DFT results

We ran r2SCAN+rVV10//rev-vdW-DF2 on CH2CHCHCO(ads) on Ir(211) (remark: the same calculation in rev-vdW-DF2 missed its lab check on binding energies) and found that its harmonic free energy of adsorption at 10 Pa (200 °C) is -2.52 eV, its harmonic free energy of adsorption at 10 Pa (300 °C) is -2.22 eV and its harmonic free energy of adsorption at 10 Pa (400 °C) is -1.93 eV.

When the gas-phase reaction AsH2(OtBu) → AsH + tBuOH is calculated with PBE0-D3(BJ) (remark: not checked against measurements), the reaction enthalpy at 298 K is 123.5 kJ/mol and the reaction entropy at 298 K and 1 bar is 150 J/(mol K).

When layered hexagonal (flat-constrained) Al0.83Sc0.17N anion-doped with O on 6.25% of anion sites and charge-compensated by vacancies on 2.08% of cation sites (unstressed, disorder represented by a single Al39Sc8N45O3 quasirandom cell) is calculated with r2SCAN (remark: not checked against measurements), the lattice constant a is 3.363 Å and the lattice constant c is 4.208 Å.

When the loss of one H atom from a ligand of adsorbed Ni(acac)2 yielding Ni(CH3C(O)CHC(CH2)O)(acac)* and H* on Ni(111) (acac: acetylacetonate) is calculated with RPBE//rev-vdW-DF2 (remark: this method puts whole depositions too far uphill), the reaction energy (each species adsorbed separately) is -0.27 eV.

We ran r2SCAN+SOC on dinickel silicide (space group Pnma, orthorhombic) (remark: not checked against measurements) and found that its ballistic conductance per area (across the (001) plane) is 0.593 ×10¹⁵ S/m², its ballistic conductance per area (across the (100) plane) is 0.670 ×10¹⁵ S/m², its ballistic conductance per area (across the (010) plane) is 0.637 ×10¹⁵ S/m², its ballistic conductance per area (across the (110) plane) is 0.667 ×10¹⁵ S/m², its ballistic conductance per area (across the (101) plane) is 0.667 ×10¹⁵ S/m² and its ballistic conductance per area (across the (011) plane) is 0.631 ×10¹⁵ S/m².

We ran PBEsol on rescaled r2SCAN geometries on a freestanding 1.15 nm thick membrane with (111) surface orientation, made of aluminum (space group Fm-3m, cubic) (5 atomic planes, ordered array of 7.3 Cl adatoms per nm² on the upper surface, at 300 K, current flow in the [1-21] direction) (remark: not checked against measurements; the adsorbed atoms are so close that they probably repel and overlap) and found that its ballistic conductance per width is 14.1 G₀/nm, its ballistic conductance per cross-sectional area is 0.941 ×10¹⁵ S/m², its ratio to the bulk's ballistic conductance per area is 0.628, its ratio to the bulk's conductivity (at the same constant relaxation time) is 0.394 and its ratio to the clean film's ballistic conductance (along the same crystal direction) is 0.666.

When cleavage on the (111) plane of TaC (space group Fm-3m) (cut between atomic planes 1.29 Å apart, with C outermost on one side and Ta on the other) is calculated with r2SCAN, the rigid separation energy (at a rigid opening of 0.15 Å) is 0.253 J/m², the rigid separation energy (at a rigid opening of 0.3 Å) is 0.900 J/m², the rigid separation energy (at a rigid opening of 0.45 Å) is 1.791 J/m², the rigid separation energy (at a rigid opening of 0.6 Å) is 2.807 J/m², the rigid separation energy (at a rigid opening of 0.67 Å) is 3.298 J/m² and the rigid separation energy (at a rigid opening of 0.8 Å) is 4.204 J/m².

When an O atom (bonded to 4 Hf at 2.11 to 2.59 Å; 4.5 Å from the defect's centre; 3.4 Å into the amorphous HfO2 from the interface) at an O vacancy (charge +1; spin moment 1 μB; 4.1 Å into the amorphous HfO2 from the interface) in a stack of amorphous HfO2 on an amorphous Al2O3 substrate is calculated with PBEsol ΔSCF on HSE06 geometries (remark: atoms' shifts narrowly missed their lab check; one small model of the interface; the mean of any spin-split line; includes a wider rearrangement of the stack), the core-level O 1s binding-energy shift (relative to the same atom without the defect) is 0.19 eV.

When the gas-phase reaction BH2F → BH + HF is calculated with ωB97M(2)//PBE0-D3(BJ) (remark: not checked against measurements; the saddle lies below the separated products), the activation enthalpy at 298 K (one step) is 481.6 kJ/mol.

When Al_Hf in the TaC(001)/m-HfO2(001)/TaC(001) stack (in the m-HfO2 dielectric, 8.7 Å from the terminating plane of the electrode at interface 1, first shell of 7 O, density per area 7.5×10¹³ cm⁻²) is calculated with r2SCAN (remark: one site in one model; not checked against measurements), the formation energy at the electrode's Fermi level (against fcc Al and hcp Hf) is 1.64 eV.

We ran r2SCAN+rVV10//PBE0-D3(BJ) on the gas-phase reaction CF2CCHC(CF2)OH → CF2CCHC(CF2)O + H and found that its reaction enthalpy at 298 K is 320.9 kJ/mol.

We ran HSE06 (relaxed in HSE06) on N on O's site in amorphous Ga-Zn oxide (Ga:Zn = 5:1) (at an O site originally bonded to Ga at 1.84 Å, Ga at 1.92 Å, Ga at 1.96 Å) (remark: a learned potential made the glass; not checked against measurements, and a related check on crystals missed; one site in one model) and found that its transition level below conduction band (+1/0) is 1.89 eV, its transition level below conduction band (0/-1) is 1.34 eV, its transition level above valence band (+1/-1) is 2.05 eV, its transition level above valence band (+1/0) is 1.77 eV and its transition level above valence band (0/-1) is 2.32 eV.